Simulation summary

| Crystal | System | Theory | Remark | Bond dissociation energy at 0 K [eV] |
|---|---|---|---|---|
| gas-phase dissociation Ge(Me-amd)2 → Ge(Me-amd) + Me-amd | Me-amd: N,N'-dimethylacetamidinato | ωB97M-V//ωB97X-D3(BJ) | not checked against measurements | 3.07 |